## 4H-SiC, Sn_Si–V_Si center, in the lowest form on its migration path
r2SCAN results
remark: a rival form or path lies close; the supercell may bias an open shell's anisotropy; not checked against measurements
lowest principal value of the elastic dipole (positive if it expands the crystal) (charge 0): -17.1 eV
middle principal value of the elastic dipole (positive if it expands the crystal) (charge 0): 1.7 eV
highest principal value of the elastic dipole (positive if it expands the crystal) (charge 0): 12.6 eV

## wurtzite ZnO in P63mc, interstitial Ag, in the lowest form on its migration path
PBEsol results
remark: a rival form or path lies close; not checked against measurements
lowest principal value of the elastic dipole (positive if it expands the crystal) (charge +1, Fermi level at the valence band top): 16.6 eV
middle principal value of the elastic dipole (positive if it expands the crystal) (charge +1, Fermi level at the valence band top): 16.9 eV
highest principal value of the elastic dipole (positive if it expands the crystal) (charge +1, Fermi level at the valence band top): 18.3 eV

## hexagonal La₂O₃ in P3̄m1, Fe_La defect, in its lowest form at each charge
DD-r2SCAN results
remark: the supercell may bias an open shell's anisotropy; not checked against measurements
lowest principal value of the elastic dipole (positive if it expands the crystal) (charge 0): -8.3 eV
middle principal value of the elastic dipole (positive if it expands the crystal) (charge 0): -8.3 eV
highest principal value of the elastic dipole (positive if it expands the crystal) (charge 0): 0.9 eV

## BN in F-43m, O on N's site next to a vacancy of N, in its lowest form at each charge
DD-r2SCAN results
remark: not checked against measurements
lowest principal value of the elastic dipole (positive if it expands the crystal) (charge 0): -23.0 eV
middle principal value of the elastic dipole (positive if it expands the crystal) (charge 0): -7.6 eV
highest principal value of the elastic dipole (positive if it expands the crystal) (charge 0): 24.1 eV

## o-HfO₂ in Pca2₁, Al_Hf–F_O center, in its lowest form at each charge
r2SCAN results
remark: not checked against measurements
lowest principal value of the elastic dipole (positive if it expands the crystal) (charge 0): -7.3 eV
middle principal value of the elastic dipole (positive if it expands the crystal) (charge 0): -3.7 eV
highest principal value of the elastic dipole (positive if it expands the crystal) (charge 0): 2.8 eV

## diamond cubic Si in Fd-3m, Ag on Si's site, in its lowest form at each charge
HSE06 results
remark: the spin is unsure
lowest principal value of the elastic dipole (positive if it expands the crystal) (charge +1, Fermi level at the valence band top): -2.1 eV
middle principal value of the elastic dipole (positive if it expands the crystal) (charge +1, Fermi level at the valence band top): 6.3 eV
highest principal value of the elastic dipole (positive if it expands the crystal) (charge +1, Fermi level at the valence band top): 6.3 eV

## monoclinic ZrO2 in P21/c, interstitial N, in its lowest form at each charge
r2SCAN results
remark: not checked against measurements
lowest principal value of the elastic dipole (positive if it expands the crystal) (charge -1, Fermi level at the valence band top): 5.3 eV
middle principal value of the elastic dipole (positive if it expands the crystal) (charge -1, Fermi level at the valence band top): 6.9 eV
highest principal value of the elastic dipole (positive if it expands the crystal) (charge -1, Fermi level at the valence band top): 9.3 eV

## sapphire (Al₂O₃), Br_O defect, in its lowest form at each charge
DD-r2SCAN results
remark: not checked against measurements
lowest principal value of the elastic dipole (positive if it expands the crystal) (charge +1, Fermi level at the valence band top): 17.2 eV
middle principal value of the elastic dipole (positive if it expands the crystal) (charge +1, Fermi level at the valence band top): 25.1 eV
highest principal value of the elastic dipole (positive if it expands the crystal) (charge +1, Fermi level at the valence band top): 40.3 eV

## bromellite (BeO), Li_Be defect, in its lowest form at each charge
r2SCAN results
remark: not checked against measurements
lowest principal value of the elastic dipole (positive if it expands the crystal) (charge -1, Fermi level at the valence band top): 2.0 eV
middle principal value of the elastic dipole (positive if it expands the crystal) (charge -1, Fermi level at the valence band top): 9.6 eV
highest principal value of the elastic dipole (positive if it expands the crystal) (charge -1, Fermi level at the valence band top): 9.6 eV

## beta-Si3N4 in P63/m, vacancy of N next to a vacancy of Si, in its lowest form at each charge
DD-r2SCAN results
remark: not checked against measurements
lowest principal value of the elastic dipole (positive if it expands the crystal) (charge -3, Fermi level at the valence band top): -12.5 eV
middle principal value of the elastic dipole (positive if it expands the crystal) (charge -3, Fermi level at the valence band top): 0.4 eV
highest principal value of the elastic dipole (positive if it expands the crystal) (charge -3, Fermi level at the valence band top): 7.2 eV

## wurtzite AlN in P63mc, Tc on Al's site, in its lowest form at each charge
r2SCAN results
remark: not checked against measurements
lowest principal value of the elastic dipole (positive if it expands the crystal) (charge +1, Fermi level at the valence band top): 3.7 eV
middle principal value of the elastic dipole (positive if it expands the crystal) (charge +1, Fermi level at the valence band top): 5.3 eV
highest principal value of the elastic dipole (positive if it expands the crystal) (charge +1, Fermi level at the valence band top): 7.1 eV

## rhombohedral LaAlO3 in R-3c, interstitial H, in the lowest form on its migration path
HSE06 results
remark: rough, as the host's stress is far from linear; a rival form or path lies close; not checked against measurements
lowest principal value of the elastic dipole (positive if it expands the crystal) (charge -1, Fermi level at the valence band top): -3.9 eV
middle principal value of the elastic dipole (positive if it expands the crystal) (charge -1, Fermi level at the valence band top): 12.8 eV
highest principal value of the elastic dipole (positive if it expands the crystal) (charge -1, Fermi level at the valence band top): 14.8 eV